Crystal  Case  Method  Remark  Result
Al2O3  H migration by the interstitial mechanism, θ-phase, charge -1  RPA+ on r2SCAN's orbitals  this method missed its lab check  migration energy along the [0 1 0] direction 1.35 eV
ZnTe  Ge migration by the interstitial mechanism, zinc-blende, charge +2  r²SCAN  this method missed its lab check  ΔE_m for three-dimensional migration 1.29 eV
HfSiO4  Ti migration by the interstitial mechanism, zircon-type, charge +2, unpaired electrons: 2  HSE06  this method missed its lab check  migration energy along the [0 0 1] direction 0.33 eV
zinc-blende BN  diffusion of interstitial ruthenium, singly positive, unpaired electrons: 1  r²SCAN  -  ΔE_m for 3D migration 2.30 eV
zinc-blende GaP  diffusion of interstitial carbon, net charge 0  RPA+ on HSE06's orbitals  -  ΔE_m for three-dimensional migration 0.70 eV
monoclinic HfO₂  diffusion of interstitial hydrogen, singly negative  HSE06  The r2SCAN search in the smaller supercell gave a path whose top lies 0.5 eV above this path's highest saddle in that same cell  migration energy in the (1 0 0) plane 1.63 eV
ZrO2  S migration by the interstitial mechanism, monoclinic, charge +2  r²SCAN  this method missed its lab check  diffusion barrier in the (1 0 0) plane 2.39 eV
zinc-blende ZnSe  diffusion of interstitial chlorine, singly negative  HSE06  this method missed its lab check  ΔE_m for three-dimensional migration 0.86 eV
diamond-cubic Si  diffusion of interstitial cobalt, net charge 0, unpaired electrons: 1  HSE06  -  ΔE_m for 3D migration 0.19 eV
zinc-blende ZnS  diffusion of interstitial hafnium, doubly positive  RPA+ on HSE06's orbitals  this method missed its lab check  ΔE_m for three-dimensional migration 0.69 eV
zinc-blende GaAs  diffusion of interstitial calcium, doubly positive  HSE06  -  ΔE_m for 3D migration 1.52 eV
bixbyite Sc₂O₃  diffusion of interstitial fluorine, singly negative  HSE06  this method missed its lab check  ΔE_m for three-dimensional migration 2.12 eV